Calculations on CH2C* dissociation into CH2* and C* on the Co/Si-terminated CoSi2(110) surface with rev-vdW-DF2 yield a C-C distance in the transition state (breaking bond) of 2.04 Å, a magnitude of the transition state's imaginary frequency (rigid slab) of 271 cm-1, a net Bader charge on the adsorbate in the transition state of -2.07 e and a zero-point correction to the forward barrier of -0.07 eV.
Calculations on the reaction CH2C(CH2)N* → CH2CN* + CH2* on Hf/N-terminated HfN(100) with rev-vdW-DF2 yield a C-C distance in the transition state (breaking bond) of 2.28 Å, a magnitude of the transition state's imaginary frequency (rigid slab) of 250 cm-1, a net Bader charge on the adsorbate in the transition state of -1.70 e and a zero-point correction to the forward barrier of -0.10 eV.
With rev-vdW-DF2, we obtain for the reaction CHCHCHC* → CHCHCH* + C* on Rh(100) a C-C distance in the transition state (breaking bond) of 1.66 Å, a magnitude of the transition state's imaginary frequency (rigid slab) of 205 cm-1, a net Bader charge on the adsorbate in the transition state of -0.71 e and a zero-point correction to the forward barrier of -0.04 eV.
Calculations on the reaction CH2CH* → CH2* + CH* on Ir(100) with rev-vdW-DF2 yield a C-C distance in the transition state (breaking bond) of 1.91 Å, a magnitude of the transition state's imaginary frequency (rigid slab) of 379 cm-1, a net Bader charge on the adsorbate in the transition state of -0.34 e and a zero-point correction to the forward barrier of 0.02 eV.